Computed values

With r2SCAN, we obtain for interstitial B at the coincidence interface of B20 CoSi(001) with N-terminated TiN(111) (areal solute density 1/1.15 nm⁻², commensurate 6:15 surface cells, θ = 0°, ε(TiN) = 1.5%, -2.4%) (remark: not checked against measurements; an idealized interface, with no sites tried inside the TiN; r2SCAN probably overstates its magnetism; may not be fully relaxed; the host has moments that may be an artifact; the interface was relaxed in a higher electronic state) a free surface segregation energy, bulk CoSi interstitial site → TiN fracture surface (negative when surface-bound) of -4.72 eV.
Calculations on atomic O adlayer on the Al/Cu-terminated θ-CuAl$_{2}$(101) surface (cell cross-section 1.41 nm^2) with rev-vdW-DF2 (remark: not checked against measurements; the surface itself rearranges; at best metastable in rev-vdW-DF2; may be far too high, as forms that rebuild the surface were set aside; the thin slab's top layer has slid) yield an adsorbate formation energy averaged over the layer, 14.9 nm⁻², with the chemical potential set by O$_{2}$(g) of -4.27 eV.
Calculations on the band of the Mo-Cl stretch of Cl bonded to Mo (one mode per cell) at the reacting site after the step MoOCl4 → MoOCl3* + Cl* on bare Ir(111) (1.0 nm² cell) with PBEsol (remark: the product may have lower forms) yield an average interatomic distance in the bonds that stretch of 2.279 Å.
With a mean-field microkinetic model on RPBE//rev-vdW-DF2 (worse than guessing on published processes), we obtain for the Cu(P(CH$_{3}$)$_{3}$)(acac) + O$_{3}$ thermal ALD process for Cu on Cu(111) (doses: 10 Pa for 2 s then 100 Pa for 10 s, with 5 s purges, acac: acetylacetonate) (remark: this model missed its lab check; the growth of metal is probably false, as such processes give oxides; the model has no sink for the precursor's carbon, so any that stays limits growth; saturation is unsure, as dense layers rebuild the surface; no growth of Cu, with solid CuO favoured; that may be false, as this functional puts deposition too far uphill) a net Cu gain per ALD cycle at a substrate temperature of 100 °C of 0.00 atoms/nm² and a net Cu gain per ALD cycle at a substrate temperature of 200 °C of 0.00 atoms/nm².
Calculations on the oxidation of the Si-Si bond in the Si(OH)$_{3}$-Si(SiH$_{3}$)$_{2}$GeH$_{3}$ cluster (a model for SiGe) by CH3C(O)OOH in aqueous medium (multistep oxidation in 1 M etchant with 3 extra explicit solvent waters) with ωB97M-V/SMD//B3LYP-D4 (remark: this method missed its lab check) yield a Gibbs free energy of the reactant complex relative to the separated reactants at 25 °C of 10.8 kJ mol⁻¹, a Gibbs energy of activation for TS1 measured from the separated reactants (Si-O formation and H transfer, 25 °C) of 68.5 kJ mol⁻¹, a relative Gibbs energy of intermediate 1 (adduct, 25 °C, separated reactants = 0) of 59.3 kJ mol⁻¹, a Gibbs free energy of the second intermediate (adduct) relative to the separated reactants at 25 °C of 41.1 kJ mol⁻¹, a free-energy level of the third transition state relative to the separated reactants, Si-O bond making with Si-Si and O-O scission and H transfer, 25 °C of 65.7 kJ mol⁻¹ and a ΔG(separated reactants → product complex) at 25 °C of -506.8 kJ mol⁻¹.
Calculations on the aqueous equilibrium [Zr(OH)2(H2O)6]²⁺ + C3H6O3 ⇌ [Zr(C3H4O3)(H2O)6]²⁺ + 2 H2O (ligand, in any protonation state: L-lactate) with r2SCAN-D4/SMD//B3LYP-D4 with no outer waters (remark: not checked against measurements, and ωB97M-V/SMD's mean absolute error on binding constants is 9.3 log units) yield a log K$_{eq}$ at 25 °C of 5.7.
With PBEsol on r2SCAN geometries, we obtain for Cr migration by the vacancy mechanism in HfC (Fm-3m) (on Hf's site, paired with a vacancy of Hf) (remark: not checked against measurements) a binding energy of the solute–vacancy pair (positive values mean binding) of 1.19 eV.
With optB88-vdW//rev-vdW-DF2, we obtain for NO adsorbed on Mo(110) precovered with 1.1 PhMe per nm² (cell cross-section 1.75 nm^2) (remark: the same calculation in rev-vdW-DF2 missed its lab check on clean surfaces) a ΔE$_{ads}$ (negative for stable adsorption) of -3.85 eV.